Computed values

We ran r2SCAN on Si on Ga's site next to interstitial H in zinc-blende GaP (F-43m) (charge 0, C3v symmetry, local vibrational mode: the 4th highest of 4, mostly of atoms other than the defect's H and Si, in a phonon gap) (remark: its lab check passed, but had no case like this) and found that its harmonic wavenumber is 283 cm-1.
We ran PBEsol on the band of the Hf-O stretch of OH bonded to Hf (mixed with the torsion of OH bonded to Hf; one mode per cell) at the reacting site before the step O-H* + AlMe3 → O-AlMe2* + CH4 on hydroxylated monoclinic HfO2(-111), with 2.3 terminal OH and 2.3 bridging OH per nm² (1.3 nm² cell) (remark: such values missed their lab check in r2SCAN+rVV10) and found that its harmonic wavenumber is 508 cm-1.
When the band of the symmetric C-H stretch of CH3 bonded to N (the higher in wavenumber of 2 such; 3 modes per cell) at the reacting site after the step N-H* + Hf(NMe2)4 → N-Hf(NMe2)3* + HNMe2 on β-Si3N4(10-10) with NH2 and NH coverages of 4.5 and 4.5 nm⁻² (slab model with a cell area of 1.3 nm²) is calculated with rev-vdW-DF2 (remark: such values missed their lab check in r2SCAN+rVV10; the product may have lower forms), the harmonic wavenumber (intensity-weighted mean) is 2837 cm-1.
We ran HSE06 at r2SCAN's lattice on a defect pair of silicon at the zirconium position and silicon at the zirconium position in monoclinic ZrO2 (charge 0, C1 symmetry, local vibrational mode: the 2nd highest of 3) (remark: its lab check passed, but had no case like this) and found that its harmonic wavenumber (72-site cell, one k-point) is 917 cm-1.
We ran r2SCAN+rVV10 on a gain peak (mostly the antisymmetric deformation of CH3 bonded to O) in the infrared difference spectrum (after less before, reacting groups only, field normal to the surface, 20 cm-1 line width) of the step O-H* + O-Hf(OMe)3* → (O)2Hf(OMe)2* + MeOH (earlier: Hf(OMe)4 monomer binds at O-H and loses OMe as MeOH) on a-SiO2 terminated by OH at an areal density of 4.1 nm⁻² (slab model with a cell area of 1.5 nm²) (remark: such values missed their lab check in r2SCAN+rVV10; one small patch, and a learned potential made the glass; the product may have lower forms) and found that its harmonic wavenumber is 1502 cm-1.
We ran PBEsol at r2SCAN's lattice on Si on In's site next to a vacancy of P in zinc-blende InP (F-43m) (charge 0, Cs symmetry, local vibrational mode: the 2nd highest of 6) and found that its harmonic wavenumber (64-site cell, one k-point) is 365 cm-1.
We ran HSE06 at r2SCAN's lattice on a defect pair of phosphorus at the silicon position and a silicon vacancy in 4H-SiC (4H polytype, charge -1, Cs symmetry, local vibrational mode: the 2nd highest of 2, mostly of atoms other than the defect's P, in a phonon gap) (remark: its lab check passed, but had no case like this) and found that its harmonic wavenumber is 735 cm-1.
We ran r2SCAN on a defect pair of boron at the gallium position and a nitrogen vacancy in GaN (charge +3, Cs symmetry, local vibrational mode: the 2nd highest of 9) and found that its harmonic wavenumber is 924 cm-1 and its harmonic wavenumber (¹⁰B in place of ¹¹B at the defect's B) is 955 cm-1.
We ran PBEsol on the band of the C-O stretch of O bonded to C and two Mo (the lower in wavenumber of 2 such; one mode per cell) at the reacting site after the step CoCp(CO)2 → Co(C5H5)(CO)* + CO* on bare molybdenum (110) substrate (slab model with a cell area of 1.1 nm²) (remark: such values missed their lab check in r2SCAN+rVV10; the product may have lower forms) and found that its harmonic wavenumber is 1098 cm-1.
We ran PBEsol on the band of the bend of OH bonded to Al (the higher in wavenumber of 2 such; one mode per cell) at the reacting site after the step O-H* + HfCl4 → O-HfCl3* + HCl on hydroxylated α-Al2O3(1-102), with 4.1 terminal OH and 4.1 bridging OH per nm² (1.2 nm² cell) (remark: such values missed their lab check in r2SCAN+rVV10; the product may have lower forms; less sure, as it couples to atoms that were held) and found that its harmonic wavenumber is 799 cm-1.
We ran r2SCAN+rVV10 on the band of the symmetric Ru-O stretch of O bonded to In and three Ru (mixed with the O-In stretch of In bonded to two C and O; one mode per cell) at the reacting site after the step InMe3 → InMe2* + Me* on Ru(0001), with a quarter layer of O in hcp hollows (2×2) (1.0 nm² cell) (remark: such values missed their lab check in r2SCAN+rVV10; the product may have lower forms) and found that its harmonic wavenumber is 560 cm-1 and its harmonic wavenumber with D in place of H is 542 cm-1.
We ran rev-vdW-DF2 on the band of the Ga-O stretch of OH bonded to Ga (2 modes per cell) at the reacting site after the step O-GaMe2* + H2O → O-GaMe(OH)* + CH4 (earlier: GaMe3 binds at O-H and loses Me as CH4) on amorphous InGaZnO4 with 6.9 OH per nm² (1.2 nm² cell) (remark: such values missed their lab check in r2SCAN+rVV10; one small patch, and a learned potential made the glass; the product may have lower forms) and found that its harmonic wavenumber (intensity-weighted mean) is 596 cm-1.
We ran PBEsol on the band of the in-plane vibration of H bonded to three Ir (the higher in wavenumber of 2 such; one mode per cell) at the reacting site after the step Ru(EtCp)2 → C14H17Ru* + H* (Ru(EtCp)2 dissociates at a C-H bond of an ethyl's CH3) on bare iridium (111) substrate (slab model with a cell area of 1.0 nm²) (remark: such values missed their lab check in r2SCAN+rVV10; the product may have lower forms) and found that its harmonic wavenumber is 734 cm-1.
We ran RPBE at r2SCAN's lattice on a defect pair of aluminum at the germanium position and phosphorus at the germanium position in alpha-quartz GeO2 (P3121, trigonal) (charge 0, C1 symmetry, local vibrational mode: the highest of 12, mainly a stretch of O-P) (remark: its lab check passed, but had no case like this) and found that its harmonic wavenumber is 1132 cm-1.
When Be on In's site in bixbyite In2O3 (Ia-3) (charge -1, C1 symmetry, local vibrational mode: the 2nd highest of 3 found about its light atoms) is calculated with HSE06 at r2SCAN's lattice (remark: its lab check passed, but had no case like this), the harmonic wavenumber is 737 cm-1.
We ran r2SCAN+rVV10 on the band of the C-C stretch of CH2 bonded to C and Si (mixed with the C-C stretch of CH3 bonded to C; rock of CH3 bonded to C; the lower in wavenumber of 2 such; one mode per cell) at the reacting site after the step Si-H* + Si(nPr)Cl3 → Si-Si(nPr)Cl2* + HCl on dimerized Si(100) slab (2×1 reconstruction, one terminal H per dimer atom) (slab model with a cell area of 1.2 nm²) (remark: the product may have lower forms) and found that its harmonic wavenumber is 907 cm-1 and its harmonic wavenumber with D in place of H is 718 cm-1.